Simulation summary

Task: estimate the Stillinger-Weber (force field) result for Cd3SSe2 (space group P3m1).
Answer: mean atomic volume 26.7 Å^3/atom

Task: estimate the PBEsol result for Al4NiCo2Ru (space group P4/mmm).
Answer: C33 291.4 GPa, C44 137.1 GPa, maximum spin magnetic moment on a single atom 0.000 Bohr magnetons, Voigt-Reuss-Hill Poisson ratio ν_VRH 0.259, polycrystalline longitudinal sound velocity 7.109 km s⁻¹ and shear sound speed (polycrystalline) 4.054 km s⁻¹